Q: What does r2SCAN + transition-state theory give for interstitial H in amorphous InGaZnO4 (168-atom sample no. 4) (remark: a learned potential made the glass; the activation energy is too high, to judge by measurements)?
A: The log₁₀(D / cm² s⁻¹) in charge state +1 at 100 °C is -17.9, the log₁₀(D / cm² s⁻¹) in charge state +1 at 200 °C is -14.1, the log₁₀(D / cm² s⁻¹) in charge state +1 at 300 °C is -11.7 and the log₁₀(D / cm² s⁻¹) in charge state +1 at 400 °C is -10.0.

Task: estimate the harmonic transition-state theory on r2SCAN+rVV10//rev-vdW-DF2 result for the reaction H2O* + O* → 2 OH* on Al/Cu-terminated θ-CuAl2(101) (remark: the same calculation in rev-vdW-DF2 missed its lab check on barriers).
Answer: log10 of the forward rate constant in s⁻¹ at 200 °C, per site at unit coverages 11.9, log10 of the forward rate constant in s⁻¹ at 300 °C, per site at unit coverages 11.9, log10 of the forward rate constant in s⁻¹ at 400 °C, per site at unit coverages 11.9 and log10 of the reverse rate constant in s⁻¹ at 300 °C, per site at unit coverages 8.6

Q: What does PBEsol give for interstitial Ru in C (space group Fd-3m) (in the lowest form on its migration path) (remark: a rival form or path lies close; the same calculation in r2SCAN missed its lab check)?
A: The Ω_rel at q = 0 is 21.7 Å3.

Task: estimate the LAK on r2SCAN geometries result for cubic diamond (Fd-3m) with 0.781% substitution of C by Sn (dopant density 1.4×10²¹ cm⁻³) (regularly spaced neutral dopants, constrained to the pristine r2SCAN cell, no SO coupling) (remark: not checked against measurements).
Answer: number of free carriers each dopant contributes to the host bands 0.00

Q: What does optB88-vdW//rev-vdW-DF2 give for Al(C2H5)3* on Al-terminated Al3Ta(110) precovered by CH3O* at 8.6 nm⁻² (slab area 1.4 × 10⁻¹⁴ cm² per cell) (remark: the same calculation in rev-vdW-DF2 missed its lab check on clean surfaces; the layer has a lower arrangement that the search missed)?
A: The surface binding energy of the adsorbate, E_b (negative if bound) is -0.86 eV.

Q: What does harmonic transition-state theory on optB88-vdW//rev-vdW-DF2 give for the reaction Ir(cod)(Cp)* → Ir(cyclo[CCH2CH2CHCHCH2CH2CH])(Cp)* + H* on Ir(111) precovered with 1.2 (Cp) per nm² (1.61 nm² cell, cod: 1,5-cyclooctadiene) (remark: the same calculation in rev-vdW-DF2 missed its lab check on clean surfaces' barriers; any barrier to entering the layer is left out; may be too fast, as any rise to the separated fragments isn't counted)?
A: The log10 of the reactive sticking coefficient at 300 °C, neglecting site blocking by the layer is -0.2.

Task: estimate the HSE06 result for H interstitial in the interfacial region of HfO2 on In-terminated (001) InAs (4.7 Å into the amorphous HfO2 from interface 2, the lower cation-terminated (001) face of InAs against HfO2, bonded to 1 O at charge +1, bonded to 2 Hf at charge -1) (remark: one site in one model).
Answer: net spin polarization N↑ − N↓ in charge state -1 0.00 μB, nearest-neighbor distance of the H atom, to Hf, charge state -1 1.944 Å and IAO charge on the hydrogen atom (q = -1) -0.28 e

Q: What does r²SCAN give for a Ga atom (neighbours O at 1.82, 1.83, 1.85 and 1.93 Å; nearest metal In at 3.03 Å; 2.91 Å from the defect) at interstitial H (charge +1; as a hydroxyl; nearest metals Ga at 2.4 Å, Ga at 2.5 Å, Ga at 2.9 Å, Ga at 2.9 Å and In at 3.4 Å) in amorphous In-Ga-Zn oxide (In:Ga:Zn = 2:3:1) (remark: such values missed their lab check; a learned potential made the glass)?
A: The ⁷¹Ga C_Q is 19.2 MHz and the asymmetry parameter of the nuclear quadrupole interaction is 0.18.

Q: What does binary-encounter-Bethe (BEB) theory on G0W0 levels//ωB97X-D3(BJ) give for gaseous Pt(CO)3(PH3) (name: tricarbonyl(phosphine)platinum) (remark: not checked against measurements)?
A: The total electron impact ionisation cross-section at 10 eV is 0.638 Å², the total electron impact ionisation cross-section at 12 eV is 1.70 Å², the total electron impact ionisation cross-section at 15 eV is 3.44 Å², the total electron impact ionisation cross-section at 20 eV is 7.58 Å², the total electron impact ionisation cross-section at 30 eV is 14.0 Å² and the total electron impact ionisation cross-section at 50 eV is 19.3 Å².

Q: What does PBEsol ΔSCF on r2SCAN+rVV10 geometries give for a C atom (in C2H5Zn; bonded to 3 H and C) of the adsorbed product of the step ZnEt2 → ZnEt* + Et* on bare TiN(100) (coverage 0.86 per nm²) (remark: its lab check passed, but had no case like this; the product may have lower forms)?
A: The BE(C 1s) relative to the Fermi edge with single-line experimental calibration is 285.31 eV.

Task: estimate the DD-r2SCAN result for Si on In's site next to interstitial H in zinc-blende InP (space group F-43m) (in its lowest form at each charge).
Answer: Ω_rel at q = 0 -13.1 Å3, slope of the defect formation energy versus biaxial strain in the (001) plane (tensile positive) for charge state 0 53 meV/%, lowest slope of formation energy vs. tensile strain among defect orientations, uniaxial stress along [110], charge 0 23 meV/% and strain derivative of the defect formation energy for uniaxial stress along [110] (tensile strain positive), charge state 0, maximum over defect orientations 29 meV/%

Task: estimate the r2SCAN+rVV10 with HSE06 band edges result for Ag on the Pb site (Ag_{Pb}) in galena (PbS) (space group Fm-3m, #225) (remark: this method missed its lab check).
Answer: maximum stable charge state, q_max 0.00 e and q_min (lowest stable charge state) -1 e

Task: estimate the rev-vdW-DF2 result for a CHC adlayer on Al-terminated D0₂₃ ZrAl3(110) (slab area 1.47 × 10⁻¹⁴ cm² per cell) (remark: the surface itself rearranges; may be far too high, as forms that rebuild the surface were set aside).
Answer: Φ at 12.2 adsorbates per nm² 3.44 eV

Q: What does r2SCAN-D4/SMD//B3LYP-D4 give for H2SO4-promoted Si–N hydrolysis of the silicon nitride model cluster Si(OH)3-NHSiH3 in water (associative mechanism, not the lowest pathway located, 3 additional explicit waters, preformed etchant complex at 1 mol/L) (remark: this method missed its lab check; ωB97M-V's Si-N barriers are far below those from measured etch rates)?
A: The overall free-energy barrier ΔG‡ (25 °C, largest climb from the reactants or any earlier minimum) is 23.2 kJ/mol.

Q: What does HSE06 give for La on the Hf site (La_{Hf}) in ferroelectric orthorhombic HfO2 (charge +2, spin 3/2, about C1 symmetry, nucleus: O with 2 Hf at 2.09 to 2.10 Å, 1 O at 2.26 Å and 1 La at 2.44 Å, 4.39 Å from the atom with the most spin) (remark: a lower, rearranged state exists; the ground state is unsure; the defect's images may have set the spin's place; the electron may be partly the host's own)?
A: The a_iso(¹⁷O) is -19.5 MHz, the ¹⁷O anisotropic hfi parameter (A∥ − a)/2 is -24.3 MHz, the quadrupolar coupling constant χ of oxygen-17 is -7.47 MHz, the nuclear quadrupole coupling asymmetry η is 0.22, the Voronoi atomic spin population ρ is 0.459 electrons and the s-orbital spin population in the atom's PAW sphere is 0.010 electrons.

Task: estimate the B3LYP-D4/C-PCM with 12 explicit outer waters result for [Cu(H2PO4)3(H2O)2]⁻ in aqueous solution (square pyramidal, doublet, ligand bound by 3 phosphoryl O, protonated at phosphoryl O ×6; ligand, in any protonation state: phosphate) (remark: a species may have a lower form).
Answer: ⟨r(Cu–O_phosphoryl)⟩ 2.063 Å, average Cu–O_w bond distance 2.010 Å, number of hydrogen bonds accepted from the solute by outer-shell water molecules 6 and number of HOH···solute hydrogen bonds from the outer waters 9

Task: estimate the LAK on r2SCAN geometries result for an O atom (neighbours Zn at 1.94 Å (which has 4 O), In at 2.08 Å (6 O), In at 2.21 Å (6 O), In at 2.28 Å (6 O); 2.69 Å from the defect) at interstitial H (charge -1; as H on metal; nearest metals In at 1.8 Å, Zn at 2.0 Å, Ga at 2.7 Å, In at 2.8 Å and Zn at 2.9 Å) in amorphous indium gallium zinc oxide with an atomic ratio of In:Ga:Zn = 3:1:2 (remark: such values missed their lab check; a learned potential made the glass; usually not the lowest form at this charge; includes a lasting rearrangement of the glass; the sign means little, as η is near 1).
Answer: ¹⁷O quadrupolar coupling constant C_Q -2.50 MHz and asymmetry parameter of the nuclear quadrupole interaction 0.85

Q: What does PBEsol (partly with r2SCAN force constants) + T-matrix and Boltzmann transport give for Nb on Ga's site in β-Ga2O3 (space group C2/m) (octahedral Ga site, charge +1, 1 unpaired electron, no free-carrier scattering, 1e20 defects/cm³, axes b < c < a) (remark: the same calculation in r2SCAN missed its lab check on dopants that give free carriers; the defect's scattering is probably a little low; leaves out scattering by the defect's spin or reorientation)?
A: The lattice thermal conductivity along the a axis at 300 K is 11.8 W/m·K, the phonon thermal conductivity in the b direction at 300 K is 19.3 W/m·K and the κ_ph (⊥ ab, T = 300 K) is 15.4 W/m·K.

Q: What does transition-state theory on r2SCAN+rVV10 give for the reaction Si-CH3 + HBr → Si-Br + CH4 of one molecule with one Si-CH3 bond in organosilicate glass (SiCOH) with one methyl group to three Si (modelled as Si30C10O55H30) (at one 1.84 Å bond picked for a low transition state, with the attacked Si bonded to 3 O and 1 C, and the leaving C to 3 H and 1 Si at angles of 111°, 111° and 111° to the bond) (remark: not checked against measurements; the glass is a bond-switching model; no tunnelling or back reaction)?
A: The log10 of the frequency factor in s⁻¹ at 25 °C, zero-point term included is 12.1, the base-10 logarithm of the unimolecular rate constant in s⁻¹ for reaction of the pre-reactive complex at 400 °C is -0.3, the log10 per-bond rate (s⁻¹, equilibrated with 1 bar of gas, 400 °C) is -4.9, the log10 of the frequency factor in s⁻¹ at 400 °C, zero-point term included is 12.5, the base-10 logarithm of the unimolecular rate constant in s⁻¹ for reaction of the pre-reactive complex at 900 °C is 5.2 and the log10 per-bond rate (s⁻¹, equilibrated with 1 bar of gas, 900 °C) is -0.3.

Task: estimate the r2SCAN+rVV10 result for Re-doped 2H-MoTe2 (P63/mmc) with 3.12% of Mo sites substituted (4.1×10²⁰ cm⁻³) (bulk layered crystal, periodic array of neutral dopants, at the undoped r2SCAN+rVV10 lattice, site symmetry mm2) (remark: not checked against measurements; another form is close in energy, and other methods may prefer it).
Answer: mean Re nearest-neighbour bond length 2.695 Å, shortest bond length around Re 2.655 Å, length of the longest bond between rhenium and its nearest neighbours 2.715 Å, Re off-centering distance 0.19 Å, M_tot per dopant 1 μB and average bond length of the replaced host atom before doping 2.722 Å

Q: What does r2SCAN on r2SCAN+rVV10 geometries give for Pb_Ba substitutional defect at the 180° DW on (100) in tetragonal BaTiO3 (biaxially clamped to SrTiO3 along a and b, defect charge state 0, located at (0, 0, 0) of the paraelectric parent cell, periodic wall area 65 Å² per defect) (remark: not checked against measurements; the defect partly reverses its neighbours)?
A: The binding energy between defect and domain wall, E_b > 0 for attraction is 0.000 eV and the magnitude of the energy change of the defect from one domain to the other is 0.000 eV.

Task: estimate the HSE06 on HSE06+D3(BJ) geometries result for an O atom (bonded to 1 H at 0.96 Å and 3 Hf at 2.22 to 2.33 Å; bonded to the added H; 6.0 Å into the amorphous HfO2 from the interface) at interstitial H (charge +1; 5.8 Å into the amorphous HfO2 from the interface) in a stack of amorphous HfO2 on monolayer WS2 (remark: one small model of the interface).
Answer: IAO partial charge on O in the ground state -0.74 e

Task: estimate the rev-vdW-DF2 result for an ordered monolayer of the thiol C12H23F3S (R-SH → RS* + ½ H2, R = 12,12,12-trifluorododecyl) on bare RuAl(110) (3.99 molecules per nm², 1 per cell) (remark: this kind of calculation missed its lab check; r2SCAN+rVV10's magnetism here may be an artefact).
Answer: monolayer thickness (top atom of the uncoated surface to top atom of the molecules, excluding H) 14.3 Å

Q: What does ωB97X-D3(BJ) give for the product complex of the vapor-phase ligand redistribution RhHCl2 + BH3 → RhH2Cl + BH2Cl (spin triplet)?
A: The entropy relative to the separated reactants at 298 K and 1 bar is -145.9 J/(mol K), the length of the extra rhodium-boron bond connecting the two reaction partners is 2.12 Å, the Mayer bond index of the additional Rh–B bond joining the two reactants is 0.45, the length of the extra rhodium-hydrogen bond connecting the two reaction partners is 1.99 Å, the Mayer bond index of the additional Rh–H bond joining the two reactants is 0.22 and the Hirshfeld partial charge summed over the first reactant's atoms is 0.11 e.

Q: What does r²SCAN give for CoAl (space group Pm-3m) (under a constant hydrostatic tension of 2 GPa, in shear on (110) along [001], other stresses relaxed, stress and strain counted from the hydrostatic state) (remark: run without spin, though a magnetic state lies lower at the highest stress)?
A: The enthalpy of deformation (21% strain in shear) is 209.4 meV per atom, the enthalpy of deformation (24.5% strain in shear) is 269.2 meV per atom, the enthalpy of deformation (28% strain in shear) is 331.0 meV per atom, the enthalpy of deformation (31.5% strain in shear) is 392.9 meV per atom and the enthalpy of deformation (35% strain in shear) is 453.7 meV per atom.

Task: estimate the HSE06 on r2SCAN geometries result for a Ga atom (bonded to 4 O at 1.83 to 1.90 Å) in amorphous In-Ga oxide (In:Ga = 2:1) (defect-free, quenched sample 3) (remark: such values missed their lab check; a learned potential made the glass).
Answer: ⁷¹Ga C_Q -18.7 MHz

Q: What does PBEsol give for Pt (space group Fm-3m, #225) (under (110)[1-10] shear, all other stress components relaxed) (remark: sensitive to the electronic smearing)?
A: The true (Cauchy) shear stress when sheared by 1.4% is 0.72 GPa and the true (Cauchy) shear stress when sheared by 3.5% is 1.76 GPa.

Task: estimate the ωB97X-D3(BJ) result for the product complex of the gas-phase ligand exchange Ni(CH2CHCH2)Cp + SiCl4 → NiCpCl + SiCl3CH2CHCH2 (in the singlet electronic state).
Answer: entropy relative to the separated reactants at 298 K and 1 bar -169.8 J/(mol K) and Hirshfeld partial charge summed over the first reactant's atoms 0.25 e

Task: estimate the HSE06 on r2SCAN geometries result for a Zn atom (bonded to 4 O; 3.49 Å from the defect) at an O vacancy holding two H (charge 0; as two H on metals; the missing O was bonded to 3 Ga; nearest metals Ga at 1.8 Å, Ga at 2.1 Å, Ga at 2.2 Å, Zn at 3.4 Å and Ga at 3.5 Å) in amorphous GaZnO_x (Ga/Zn = 2/1) (remark: such values missed their lab check; a learned potential made the glass).
Answer: ⁶⁷Zn NQCC (C_Q) -16.1 MHz

Task: estimate the r²SCAN result for P4̅m2 InAlP2 with C at 6.8×10²⁰ cm⁻³ on 3.12% of P sites (ordered alloy, periodically repeated neutral dopants, lattice constants fixed at the undoped r2SCAN values, no SOC) (remark: the same calculation in HSE06 missed its lab check).
Answer: theoretical ΔE_g (undoped host, same hole density, jellium background) 0.028 eV, m*_opt (undoped host + jellium, same hole concentration) 0.666 m₀ and bare plasma frequency ω_p of the pristine host at equal hole density in a uniform neutralising background 1.19 eV

Q: What does ωB97X-D3(BJ) give for the transition state of the gas-phase protolysis SiH2Br2 + H2 → SiH3Br + HBr (singlet path)?
A: The magnitude of ν_imag is 700 1/cm, the length of the extra silicon-hydrogen bond connecting the two reaction partners is 1.77 Å, the Mayer bond index of the additional Si–H bond joining the two reactants is 0.24 and the Hirshfeld partial charge summed over the first reactant's atoms is -0.13 e.

Q: What does rev-vdW-DF2 give for the surface reaction Mo(HCl)(NH2)Cl4(ads) → Mo(NH2)Cl4(ads) + HCl(ads) on Mo/N-terminated β-Mo2N(001)?
A: The r(Mo···Cl) of the scissile bond in the transition structure is 3.07 Å, the ν_imag of the transition state (magnitude, slab frozen) is 79 1/cm, the net Bader charge of the adsorbate at the transition state is -1.14 e and the zero-point vibrational energy correction to the forward reaction barrier is 0.00 eV.